First-principles data

Sn₅Zn₂P₈ in P4̄2m, neutral Zn-site vacancy | DFT (r2SCAN) | vacancy-induced change in total magnetic moment 0.00 μB